Simulation summary

- monoclinic HfO2 [P21/c], Ta on Hf's site, charge 0, spin 1/2, about C1 symmetry, nucleus: Hf with 7 O at 2.05 to 2.25 Å, 3.44 Å from the atom with the most spin: PBEsol on HSE06 geometries (remark: hardly checked against measurements for such a metal; the isotropic part lacks core polarization) ¹⁷⁷Hf Fermi contact hyperfine interaction 13.6 MHz, ¹⁷⁷Hf anisotropic hyperfine parameter b (A∥ = a + 2b) 0.63 MHz